## triclinic Hg8Cd7RhTe8Se8 (#1)
r²SCAN+rVV10 results
mass density: 6.91 g/cm3
energy relative to the most stable decomposition products: 107 meV atom⁻¹
atomisation energy per atom: 2.29 eV per atom
density of states at the Fermi energy: 0.00 per eV per atom

## orthorhombic Ag2GeSeS2 (#36)
r2SCAN results
mass density: 5.07 g/cm3
energy relative to the most stable decomposition products: 7 meV atom⁻¹
atomisation energy per atom: 3.28 eV per atom

## MgAl2O4 spinel (Fd-3m)
r²SCAN+U results
mass density: 3.58 g/cm3
energy relative to the most stable decomposition products: -41 meV atom⁻¹
measured: density 3.58 g/cm³ (spinel, transparent ceramic)

## orthorhombic GdMnAl4 (#51)
r2SCAN results
mass density: 4.96 g/cm3
energy relative to the most stable decomposition products: 57 meV atom⁻¹
atomisation energy per atom: 3.96 eV per atom
density of states at the Fermi energy: 0.34 per eV per atom